Simulation summary

At the HSE06 hybrid DFT level, the (010) facet of MoW4Ta2 [Cm] (11.2 Å thick) shows an electronic density of states near the Fermi level (within about 0.2 eV) of 0.448 states/eV per atom. According to DFT (PBEsol), Ru4RhAl5 [P4/mmm] has an electronic density of states near the Fermi level (within about 0.2 eV) of 0.668 states/eV per atom, a Voigt–Reuss–Hill shear modulus of 115.6 GPa, an E_Hill of 294.7 GPa, an elastic stiffness c11 of 344.7 GPa, an elastic stiffness c12 of 156.2 GPa and an elastic stiffness c13 of 152.8 GPa. According to optB88-vdW, the (001) facet of HfNiAs2 [Pnma] (19.4 Å thick) has an electronic density of states near the Fermi level (within about 0.2 eV) of 0.552 states/eV per atom. At the DFT (PBEsol) level, the (110) surface of LaAu2 [Imma] (9.8 Å film) shows an electronic density of states near the Fermi level (within about 0.2 eV) of 0.791 states/eV per atom. At the vdW-DF level, the (110) surface of Ir3Rh2 [I4/mmm] (5.7 Å film) shows an electronic density of states near the Fermi level (within about 0.2 eV) of 1.417 states/eV per atom. At the r²SCAN-L level, the (100) facet of Ru2YGeSi [I4mm] (8.3 Å thick) shows an electronic density of states near the Fermi level (within about 0.2 eV) of 0.778 states/eV per atom. At the SG4 level, the (001) facet of Zn6Cu5Pt [Immm] (5.7 Å thick) shows an electronic density of states near the Fermi level (within about 0.2 eV) of 0.335 states/eV per atom. According to r2SCAN meta-GGA, the (10-10) facet of Ti2Si [P-62m] (17.7 Å thick) has an electronic density of states near the Fermi level (within about 0.2 eV) of 0.751 states/eV per atom. At the HSE06 hybrid DFT level, the (001) facet of Ga2Au8Sc [C2/m] (19.4 Å thick) shows an electronic density of states near the Fermi level (within about 0.2 eV) of 0.225 states/eV per atom. At the v2-sregTM level, the (010) facet of Au4PdSc [C2/m] (12.9 Å thick) shows an electronic density of states near the Fermi level (within about 0.2 eV) of 0.450 states/eV per atom. According to HSEsol, the (100) facet of PtVB [Cmcm] (9.3 Å thick) has an electronic density of states near the Fermi level (within about 0.2 eV) of 0.461 states/eV per atom. At the GAM level, FeCoPd4 [P4/mmm] shows an electronic density of states near the Fermi level (within about 0.2 eV) of 0.911 states/eV per atom, a spin polarization near E_F of -74.10 % and a maximum site-projected spin moment of 3.209 Bohr magnetons. According to r2SCAN meta-GGA, the (110) facet of Mo5NbTa4 [P4/mmm] (9.0 Å thick) (remark: doubtful) has an electronic density of states near the Fermi level (within about 0.2 eV) of 0.733 states/eV per atom. According to DFT (PBEsol), the (110) facet of Ti3NSe [Cmcm] (12.2 Å thick) has an electronic density of states near the Fermi level (within about 0.2 eV) of 0.625 states/eV per atom. At the r2SCAN meta-GGA level, the (010) facet of Zn3Ni7 [C2/m] (3.6 Å thick) shows an electronic density of states near the Fermi level (within about 0.2 eV) of 0.891 states/eV per atom, a spin polarization near E_F of -63.47 % and a maximum site-projected spin moment of 0.705 Bohr magnetons. According to EV93, the (11-20) surface of MgLaNi2As2 [P-3m1] (8.2 Å film) has an electronic density of states near the Fermi level (within about 0.2 eV) of 0.648 states/eV per atom. According to WC, Ag2GaAl6 [C2/m] has an electronic density of states near the Fermi level (within about 0.2 eV) of 0.351 states/eV per atom. At the HSE12s level, the (110) facet of In4MgSr5 [P4/mmm] (8.6 Å thick) shows an electronic density of states near the Fermi level (within about 0.2 eV) of 0.742 states/eV per atom. According to r²SCAN+D3(BJ)-ATM, the (10-11) facet of SnPd6La2 [P-3m1] (3.9 Å thick) has an electronic density of states near the Fermi level (within about 0.2 eV) of 0.397 states/eV per atom. At the HSE06 hybrid DFT level, the (100) surface of CaAuIn [Pnma] (7.3 Å film) shows an electronic density of states near the Fermi level (within about 0.2 eV) of 0.482 states/eV per atom. According to DFT (PBEsol), the (0001) surface of NbMo3 [R-3m] (4.6 Å film) has an electronic density of states near the Fermi level (within about 0.2 eV) of 1.228 states/eV per atom. According to DFT (PBEsol), a (001) thin film of PtY2Si (~7 Å thick, indexed on the ordered crystal's axes) (remark: doubtful) has an electronic density of states near the Fermi level (within about 0.2 eV) of 0.441 states/eV per atom. At the HISS level, the (110) facet of BiAu4Pd5 [P4/mmm] (4.7 Å thick) shows an electronic density of states near the Fermi level (within about 0.2 eV) of 0.306 states/eV per atom. At the HSEsol level, the (110) facet of SnVS4 [Imma] (7.4 Å thick) shows an electronic density of states near the Fermi level (within about 0.2 eV) of 0.143 states/eV per atom and a maximum site-projected spin moment of 1.691 Bohr magnetons.